First-principles data

Within r²SCAN, ordered Si0.5Ge0.25Sn0.25 (Pmm2) (+1.5% isotropic strain within the (001) plane) is found to have a longest distance from Ge to its first shell of neighbours of 2.612 Å and a strain normal to the (001) plane of -1.178 %.

orthorhombic Cu2GeSe3 (Imm2) (+1.5% uniaxial strain along [010]) was studied in r²SCAN, where its longest distance from Ge to its first shell of neighbours equals 2.506 Å and its mean transverse strain equals -0.441 %.

AuGe4 (Ccce) (-1.2% isotropic strain within the (010) plane) was studied in r²SCAN, where its longest distance from Ge to its first shell of neighbours equals 2.715 Å.

Within r²SCAN, ordered Sn0.25Ge0.75O2 (C2/m) (-1% uniaxial strain parallel to [100]) is found to have a longest distance from Ge to its first shell of neighbours of 1.944 Å and a mean transverse strain of 0.322 %.

Sn3Ge7Si2 (Cm) (+2% isotropic strain within the (010) plane) was studied in r²SCAN, where its longest distance from Ge to its first shell of neighbours equals 2.696 Å and its strain normal to the (010) plane equals -1.020 %.

Mg2CdGeS4 (Cm) (+1% isotropic strain within the (001) plane) was studied in r2SCAN+rVV10, where its longest distance from Ge to its first shell of neighbours equals 2.917 Å and its strain normal to the (001) plane equals -0.588 %.

Cu4Hg2SiGeS4Se4 (P1) (at 4 GPa) was studied in HSE, where its longest distance from Ge to its first shell of neighbours equals 2.343 Å and its change in volume equals -5.179 %.

NiGe (C2/m) (+1.5% biaxial strain in the (001) plane) was studied in r²SCAN, where its longest distance from Ge to its first shell of neighbours equals 2.528 Å and its strain normal to the (001) plane equals -1.160 %.

Sr2Ca2SiGe (Imma) (-1.5% isotropic strain within the (001) plane) was studied in HSE, where its longest distance from Ge to its first shell of neighbours equals 3.163 Å and its strain normal to the (001) plane equals 1.201 %.

Within r²SCAN, ZrTa3Pt2Ge4 (Cm) (-0.5% uniaxial strain parallel to [001]) is found to have a longest distance from Ge to its first shell of neighbours of 2.931 Å and a mean transverse strain of 0.180 %.

Within HSE, Ag2YGaGeO6 (C2) (6 GPa) is found to have a longest distance from Ge to its first shell of neighbours of 1.937 Å and a change in volume of -7.387 %.

ZrCo5NiGe6 (Cmm2) (-2% isotropic strain within the (010) plane) was studied in r²SCAN, where its longest distance from Ge to its first shell of neighbours equals 2.620 Å and its strain normal to the (010) plane equals 1.408 %.

Within r²SCAN, Si3C2Ge (C222) (at 6 GPa) is found to have a longest distance from Ge to its first shell of neighbours of 2.242 Å and a change in volume of -3.656 %.

Within r²SCAN, Ba2GeSe4 (P21/m) (+3% isotropic strain within the (100) plane) is found to have a longest distance from Ge to its first shell of neighbours of 2.371 Å and a strain normal to the (100) plane of -3.389 %.

VCoGe (Pnma) was studied in r²SCAN, where its longest distance from Ge to its first shell of neighbours equals 2.600 Å.

TaVGe (Imma) (-2.4% uniaxial strain along [100]) was studied in r²SCAN, where its longest distance from Ge to its first shell of neighbours equals 2.955 Å and its mean transverse strain equals 0.693 %.

Ge5Si4C (Imm2) (+0.5% biaxial strain in the (001) plane) was studied in r²SCAN, where its longest distance from Ge to its first shell of neighbours equals 2.403 Å and its strain normal to the (001) plane equals -0.365 %.

Within r²SCAN, anticotunnite magnesium germanide (-1.6% isotropic strain within the (001) plane) is found to have a longest distance from Ge to its first shell of neighbours of 3.059 Å and a strain normal to the (001) plane of 0.691 %.

Within r²SCAN, Al4ZrGeS10 (Amm2) is found to have a longest distance from Ge to its first shell of neighbours of 2.557 Å.

Co4Al2Si3Ge (Cm) (5 GPa) was studied in r²SCAN, where its longest distance from Ge to its first shell of neighbours equals 2.782 Å and its change in volume equals -2.496 %.

Within r²SCAN, Ge5Si3C6 (Cm) (+1% biaxial strain in the (001) plane) is found to have a longest distance from Ge to its first shell of neighbours of 2.076 Å and a strain normal to the (001) plane of -0.704 %.

Within r²SCAN, Hf2PtGe (P21/m) (+1.5% isotropic strain within the (001) plane) is found to have a longest distance from Ge to its first shell of neighbours of 3.041 Å and a strain normal to the (001) plane of -1.847 %.

HgGeSe (Pmn21) was studied in GGA-PBEsol, where its longest distance from Ge to its first shell of neighbours equals 2.977 Å.

Within HSE, Ge2TeS3 (C2) (+1% uniaxial strain along [010]) is found to have a longest distance from Ge to its first shell of neighbours of 2.241 Å.

post-perovskite magnesium metagermanate (Cmcm) (-2% isotropic strain within the (100) plane) was studied in r²SCAN, where its longest distance from Ge to its first shell of neighbours equals 1.909 Å and its strain normal to the (100) plane equals 0.532 %.

Within HSE, Ag2GeS3 (Cmc21) (+2.4% isotropic strain within the (100) plane) is found to have a longest distance from Ge to its first shell of neighbours of 2.371 Å and a strain normal to the (100) plane of -2.684 %.